When BaNiGe [P213] is calculated with r²SCAN, the E_f is -0.55 eV atom⁻¹.
We ran r²SCAN on Ag3In4 [#191] and found that its average partial charge on silver by Bader partitioning is -0.21 e and its average partial charge on indium by Bader partitioning is 0.16 e.
When Hf2NbGe [#123] is calculated with r²SCAN, the (ρλ)_max (worst transport axis) is 16.6 ×10⁻¹⁶ Ω m².
When CrMn [#221] is calculated with r²SCAN, the g(E_F) is 0.66 per eV per atom.
We ran r2SCAN+rVV10 on ordered Ta0.5Nb0.5S2 [#187] and found that its unscreened Drude ħω_p is 1.97 eV, its smallest eigenvalue of the unscreened plasma frequency tensor is 1.07 eV, its lowest plasmon excitation energy is 0.70 eV, its width of the transparent region above the plasmon frequency is 0.79 eV, its solar absorptance α_s (opaque) is 71 % and its daylight transmission at 10 nm thickness is 56 %.
When Y6GeAs2Te3 [#12] is calculated with r2SCAN+rVV10, the Ge-site V_zz is 0.77 ×10²¹ V/m², the Ge quadrupolar asymmetry parameter η_Q is 0.06, the Ge quadrupolar coupling magnitude is 3.63 MHz, the highest NQR transition frequency for Ge is 0.604 MHz, the As-site V_zz is 0.98 ×10²¹ V/m² and the As quadrupolar asymmetry parameter η_Q is 0.04.
When V4SnGeC2 [#187] is calculated with r²SCAN, the μ_0M is 0.068 T and the electron spin polarisation at ε_F is 21 %.
We ran r2SCAN+rVV10 on NaGaSeS [#24] and found that its first-neighbor distance r(Ga–S) is 2.28 Å, its first-neighbor distance r(Ga–Se) is 2.40 Å and its first-neighbor distance r(Na–S) is 2.77 Å.
We ran r²SCAN on Cu2PdSnSe4 [#121] and found that its calculated energy band gap is 0.00 eV.
We ran r²SCAN on VFeZn2 [#139] and found that its V magnetic moment is -1.37 μ_B and its Fe magnetic moment is 2.59 μ_B.
When Li3Rh2IrO6 [#12] is calculated with r²SCAN, the effective mass of electrons at an angle of 3° to [101] is 1.6 mₑ, the effective electron mass in the b direction is 1.8 mₑ and the effective mass of electrons at an angle of 2° to [10−1] is 2.2 mₑ.
We ran r2SCAN+U on Ti2TaO6 [#12] and found that its total magnetic moment per atom is 0.00 μ_B/atom.
We ran r2SCAN+rVV10 shifted to the HSE06 gap on CsRbSnTeS2 [#12] and found that its index of refraction along b at a wavelength of 589 nm is 2.05, its n(589 nm) at 48° from the a axis is 2.19 and its principal refractive index at 589 nm (axis inclined 11° to c) is 2.42.
We ran r²SCAN on Cr2S3 [#11] and found that its first-neighbor distance r(Cr–S) is 2.33 Å.
We ran r²SCAN on ErMoO4Br [#2] and found that its elastic stiffness constant C11 is 97.8 GPa, its elastic stiffness constant C12 is 21.6 GPa, its elastic stiffness constant C13 is 37.9 GPa, its elastic stiffness constant C22 is 136 GPa, its elastic stiffness constant C23 is 24.2 GPa and its elastic stiffness constant C33 is 120 GPa.
When Ti3CoAl3Ge2 [#189] is calculated with r²SCAN, the μ_0M is 0.17 T and the electron spin polarisation at ε_F is 4 %.
We ran r2SCAN shifted to the HSE06 gap on Ba3Er2O5F2 [#139] and found that its ordinary refractive index at 589 nm is 1.86 and its c-axis refractive index at 589 nm is 1.84.
When Mn4FeCo10Ge5 [R-3m] is calculated with r²SCAN, the first-neighbor distance r(Co–Ge) is 2.43 Å, the first-neighbor distance r(Fe–Co) is 2.43 Å and the first-neighbor distance r(Mn–Co) is 2.46 Å.
When CoNb2Se6 [#12] is calculated with r2SCAN+rVV10, the Drude plasma frequency is 1.84 eV, the root-mean-square Fermi velocity is 4.78 ×10⁵ m/s, the figure of merit ρ_0λ is 72.7 ×10⁻¹⁶ Ω m², the lowest free-carrier plasma energy is 0.17 eV, the largest principal plasma frequency is 3.11 eV and the resistivity × MFP along the best axis is 25.8 ×10⁻¹⁶ Ω m².
When ZrPt4Al3 [#166] is calculated with r²SCAN, the real part of the dielectric constant at a wavelength of 633 nm is -4.9 and the absorptive part ε_2 of the complex permittivity for 633 nm light is 17.
We ran HSE06 on C16H15NO3 [P-1] and found that its calculated smallest valence-to-conduction band separation at the same k-point is 3.29 eV and its calculated E_g^SOC is 3.29 eV.
When MgAu8Ge2 [#12] is calculated with r²SCAN, the interband ε_2 at 3 eV is 8.8 and the interband ε_2 at 5 eV is 4.9.
We ran r²SCAN on Ca2Ag3 [Cmce] and found that its g(E_F) is 0.45 per eV per atom.
We ran r²SCAN on ThZn4 [I4/mmm] and found that its modulus of elasticity in shear is 52.5 GPa, its Young modulus is 134 GPa, its Poisson ratio (ν) is 0.27, its mass density is 8.87 g cm⁻³, its bulk modulus of elasticity is 97.6 GPa and its A_U is 0.54.